Simulation summary

Bi substituting for Mg in MgCuSnS4 (Imma) (1 in 4) was studied in r2SCAN+SOC (remark: doubtful: it includes the strain energy of another functional's geometry), where its energy of substitution equals 1.9 eV. The (11-20) facet of Pt2Ag intermetallic (P-3m1) (12.4 Å film) was studied in HISS (remark: doubtful: it includes the strain energy of another functional's geometry), where its γ_surf equals 1.8 J m⁻². A (110)-oriented film of Co2PtAl3 intermetallic (about 8 Å thick (on the ordered crystal's own axes)) was studied in r2SCAN meta-GGA (remark: doubtful), where its work function φ equals 5.0 eV. Within r2SCAN meta-GGA, a substitutional Hg impurity at the Sb site (HgSb) (3-fold site) in stibnite Sb2S3 (Pnma) (1 in 16) (remark: doubtful: it includes the strain energy of another functional's geometry) is found to have an energy of substitution of 1.5 eV. The (110) surface of TiTa2 (I4/mmm) (13.9 Å film) was studied in HSE06 hybrid DFT (remark: doubtful: it includes the strain energy of another functional's geometry), where its γ_surf equals 2.3 J m⁻². Within PET-OMat-S (machine-learned potential), a substitutional Ni impurity at the Pd site (NiPd) in Y2Pd2In intermetallic (P4/mbm) (1 in 12) is found to have an energy of substitution of 0.9 eV. Sb substituting for Bi in BiCrO3 (Pnma) (1 in 8) was studied in HSE06 hybrid DFT (remark: not the ground state; doubtful: the cells may differ in a second way, such as a distortion that only some of them made, so their differences needn't come from the stated change), where its unit-cell edge length a equals 5.569 Å, its unit-cell edge length b equals 7.862 Å, its cell length c equals 5.424 Å, its doped-site bond distance d_avg, averaged over the 8 nearest neighbours equals 2.530 Å and its change in cell volume per atom equals 2.652 %. A substitutional Ta impurity at the Hf site (TaHf) in HfZr3Bi4 intermetallic (Pmmn) (1 in 4) was studied in optB88-vdW (remark: doubtful: it includes the strain energy of another functional's geometry), where its energy of substitution equals 1.1 eV. Within DFT-LDA, a substitutional Al impurity at the Ge site (AlGe) (site 1 of 3) in scandium platinum iridium germanide Sc2Pt3IrGe4 (C222) (1 in 12) (remark: doubtful: it includes the strain energy of another functional's geometry) is found to have an energy of substitution of -1.0 eV. Within DFT (PBEsol), PdAu4Ag3 intermetallic (I4/mmm) (remark: without LO-TO splitting) is found to have an ω_max(Γ) of 175 cm⁻¹. Within DFT (PBEsol), a neutral vacant N site (VN) (next to 3 Al and 2 Sc) in scandium aluminum nitride ScAl2N3 (P-6m2) (48-atom cell) (remark: doubtful) is found to have a total spin magnetic moment of the cell of 0.122 μB and a largest single-site spin moment (m_max) of 0.007 μB. Within optB86b-vdW, a substitutional Sn impurity at the Ga site (SnGa) (12-fold site) in IrGa2 intermetallic (P-62m) (1 in 18) is found to have a near-Fermi-level density of states (DOS, window half-width ≈ 0.4 eV) of 0.315 states/eV per atom. Within r2SCAN meta-GGA, a substitutional Ni impurity at the Mn site (NiMn) (site 1 of 2) in YScMn2CSi2 (Cm) (1 in 8) is found to have a unit-cell edge length a of 10.43 Å, a unit-cell edge length b of 3.746 Å, a cell length c of 6.739 Å, a d_avg (doped site to nearest atom) of 1.864 Å and a change in cell volume per atom of -0.467 %. A two-dimensional structure of manganese nickel sulfide MnNi2S6 (C2/m) (1 layer) was studied in HISS, where its magnetization M equals 0.3 μB/atom. Within BEEF-vdW, the (001) surface of NiCu2Sn4 (C2/m) (10.3 Å film) is found to have a near-Fermi-level density of states (DOS, window half-width ≈ 0.2 eV) of 0.385 states/eV per atom. Within DD-RSH-CAM, Li substituting for Ge in β-Ge3N4 (P63/m) (1 in 18) (remark: doubtful) is found to have a calculated maximum gap around the Fermi energy of 2.265 eV.